Crystal & Symmetry & expt. & Theory & Isotropic Migdal–Eliashberg critical temperature [K] \\
\hline
Cr3Ge & Pm-3n & superconducting temperature = 1.2 K (A15) & isotropic Eliashberg theory in PBEsol & 0.6 \\
tetragonal H2Hf2Pd & I4/mmm & - & isotropic Eliashberg theory in PBEsol & 4.6 \\